## YRu2BP (Cmcm)
GGA-PBEsol results
density of states within about 0.4 eV of the Fermi level: 0.527 states/eV per atom
shear modulus (Hill average): 76.41 GPa
Young's modulus (Hill average): 203.3 GPa
highest zone-centre vibration of the computed cell: 861.2 cm⁻¹
Poisson's ratio (Hill average): 0.330
longitudinal speed of sound in a polycrystal: 6.329 km/s

## ZrNb2MoS8 (P3m1), neutral S vacancy (site 6 of 8), 36-atom cell
rVV10 results
remark: doubtful: the cells may differ in a second way, such as a distortion that only some of them made, so their differences needn't come from the stated change
density of states within about 0.4 eV of the Fermi level: 0.537 states/eV per atom
spin polarisation near the Fermi level: 3.68 %

## Ta2Se (P4/nmm), Pb substituting for Ta (13-fold site), 1 in 16
rev-vdW-DF2 results
density of states within about 0.4 eV of the Fermi level: 0.492 states/eV per atom

## chromium carbide Cr2C (R-3m), P replacing C (PC), 14.3% P doping
GGA-PBEsol results
density of states within about 0.4 eV of the Fermi level: 0.927 states/eV per atom